Computed values

SCAN gives cubic PdSe (F-43m) (remark: doubtful: it includes the strain energy of another functional's geometry) an energy relative to the P42/m phase of 285.0 meV per atom.